Simulation summary

Q: What does r²SCAN give for the (0001) surface of MnCu4In (space group P63mc)?
A: The surface energy is 1.5 J/m2.

Task: estimate the r²SCAN result for Zr2TiO6 (space group Pbcn).
Answer: density 5.51 g/cm³, energy above competing phases 15 meV/atom and cohesive energy 7.27 eV/atom

Task: estimate the r²SCAN result for the (10-10) surface of hcp Y (space group P63/mmc).
Answer: surface energy 1.0 J/m2

Q: What does r²SCAN give for Hf3Sb (space group I-4, No. 82)?
A: The bulk modulus is 122 GPa.

Task: estimate the r²SCAN+rVV10 result for La3TiBi5 (space group P63/mcm, No. 193).
Answer: energy of the cheapest swap of two unlike atoms 2.67 eV

Task: estimate the HSE06 result for In7RuV8O32 (space group C2/m, No. 12).
Answer: formation energy -2.1 eV/atom

Q: What does the study of adsorption in HSE06 (starting from r²SCAN's structures) give for a (100)-oriented surface of PbLa2Te4 (space group I-42d, No. 122)?
A: The adsorption energy of H by HSE06 is 1.11 eV.

Task: estimate the r²SCAN result for MnPt2Al4 (space group R-3m).
Answer: density 8.53 g/cm³, energy above competing phases -19 meV/atom, cohesive energy 5.02 eV/atom and states at Fermi level 0.24 per eV per atom

Q: What does r²SCAN give for CaGaP (space group P4/nmm)?
A: The net magnetic moment is 0.0 μB/atom.

Task: estimate the r²SCAN result for K4(CO3)2·3H2O (space group C2/c, No. 15).
Answer: net magnetic moment 0.0 μB/atom

Q: What does r²SCAN give for PrIO5 (space group C2/c, No. 15)?
A: The electronic permittivity by r2SCAN is 3.79.

Task: estimate the r²SCANh result for Mg7BeGa16Si8As32 (space group I-42m, No. 121).
Answer: calculated band gap 1.8 eV